DFT results

Formula & Space group & Functional & ν of the strongest IR band [cm^-1] & Absolute infrared intensity of the most intense band [km/mol] & sum of IR intensities [km/mol] & ω$_{LO}$,max [cm^-1] \\
\hline
rhombohedral alite (Ca$_{3}$SiO$_{5}$) & - & DFT (r2SCAN) & 919 & 1206 & 5943 & 1038 \\
Y$_{2}$(CN$_{2}$)$_{3}$ & #12 & DFT (r2SCAN) & 2103 & 11143 & 15609 & 2262 \\
polar Dion–Jacobson phase CsNdNb$_{2}$O$_{7}$ & - & DFT (r2SCAN) & 216 & 1990 & 13756 & 942 \\
Ba$_{2}$Fe$_{2}$As$_{4}$O$_{11}$ & #140 & r2SCAN+U and HSE06 & 296 & 4363 & 13497 & 896 \\
KCu$_{2}$NbS$_{4}$ & #40 & DFT (r2SCAN) & 445 & 204 & 1019 & 459 \\
AgAuCl4 & C2/c & r2SCAN+rVV10 and r2SCAN & 343 & 76.5 & 297 & 350 \\
AgS$_{2}$O$_{6}$F$_{2}$ & #14 & r2SCAN and HSE06 & 1136 & 1732 & 7663 & 1347 \\
SrZrO3 & P4mm & DFT (r2SCAN) & 561 & 1933 & 6473 & 759 \\
Al7Te10 & R32 & r2SCAN+rVV10 and r2SCAN & 258 & 971 & 4735 & 378 \\
TiO2(B) & C2/m & DFT (r2SCAN) & 434 & 1532 & 6513 & 1032 \\
AgInSiSe$_{4}$ & #82 & r2SCAN+rVV10 and r2SCAN & 398 & 718 & 1594 & 433 \\
Er(OH)$_{2}$Cl & #11 & r2SCAN+rVV10 and r2SCAN & 3692 & 849 & 3031 & 3717 \\
NiTiTeO6 & P-31c & r2SCAN+U and HSE06 & 328 & 2886 & 8606 & 757 \\
Li2GeO3 & Cmc21 & DFT (r2SCAN) & 809 & 442 & 3004 & 903 \\
FeGeS & #14 & DFT (r2SCAN) & 223 & 620 & 2294 & 427 \\
Sr(OH)Cl & #186 & DFT (r2SCAN) & 617 & 402 & 1081 & 3768 \\